Within r2SCAN shifted to the HSE06 gap, Sr2MgWN4 (Pmmn) is found to have a theoretical E_onset − E_g of 0.20 eV, a direct absorption edge (α = 10 μm⁻¹) of 4.29 eV, a 589 nm absorption coefficient due to k-conserving transitions of 0.00 per μm and a limiting efficiency of a 0.5-micrometre-thick solar cell based on the direct absorption spectrum of 4.9 %.
Rb2BrF6 (C2/m) was studied in r2SCAN shifted to the HSE06 gap, where its theoretical E_onset − E_g equals 0.01 eV, its direct absorption edge (α = 10 μm⁻¹) equals 2.35 eV, its 589 nm absorption coefficient due to k-conserving transitions equals 0.00 per μm and its limiting efficiency of a 0.5-micrometre-thick solar cell based on the direct absorption spectrum equals 3.6 %.
Within r2SCAN+rVV10 shifted to the HSE06 gap, monoclinic Ba₅Br₅Ir (C2/m) is found to have a theoretical E_onset − E_g of 0.11 eV, a direct absorption edge (α = 10 μm⁻¹) of 0.87 eV, a 589 nm absorption coefficient due to k-conserving transitions of 9.9 per μm and a limiting efficiency of a 0.5-micrometre-thick solar cell based on the direct absorption spectrum of 14.6 %.
orthorhombic CaO₆Pt₃ (Cmmm) was studied in r2SCAN shifted to the HSE06 gap, where its theoretical E_onset − E_g equals 0.28 eV, its direct absorption edge (α = 10 μm⁻¹) equals 1.62 eV, its 589 nm absorption coefficient due to k-conserving transitions equals 4.7 per μm and its limiting efficiency of a 0.5-micrometre-thick solar cell based on the direct absorption spectrum equals 25.5 %.